Computed values

compound, symmetry, case, functional, change in volume [%]
rhombohedral Ba4TiRu3O12, R-3m, external pressure of 5 GPa, r2SCAN, -3.301